Calculated properties

Pb4La2SnTe9 [C2/m], (130) surface by r2SCAN+rVV10 (remark: perhaps lowered by a distortion) -> γ$_{surf}$ 0.36 J/m2
Sr$_{3}$Ru$_{3}$O$_{13}$ [P$\bar{1}$, no. 2] by DFT-r2SCAN -> formation energy from the elements -1.70 eV per atom
GaZr3N3 [Pbcm] by DFT-r2SCAN -> formation energy from the elements -1.55 eV per atom
NaNbO$_{2}$ [P6$_{3}$/mmc, no. 194] by DFT-r2SCAN -> formation energy from the elements -2.47 eV per atom
CoWTe$_{4}$ [Pmn2$_{1}$, no. 31] by DFT-r2SCAN -> calculated density 8.04 g/cm^3, energy relative to competing phases 124 meV atom⁻¹, crystal binding energy relative to isolated atoms 3.65 eV per atom, total DOS at the Fermi energy 0.40 per eV per atom
Ag$_{4}$ScSn$_{3}$Te$_{8}$(11$\bar{2}$0) slab [R$\bar{3}$m, no. 166] by DFT-r2SCAN -> E$_{vac}$ − E$_{F}$ 4.92 eV
Gd$_{2}$O$_{3}$ [R$\bar{3}$m, no. 166] by DFT-r2SCAN -> calculated density 8.45 g/cm^3, energy relative to competing phases 107 meV atom⁻¹, crystal binding energy relative to isolated atoms 6.93 eV per atom [measured: Gd2O3 (Ia-3): density 7.4 g/cm³ (approximate)]
Re5RuAl7 [P4/nmm], (001) surface by DFT-PBEsol -> γ$_{surf}$ 1.84 J/m2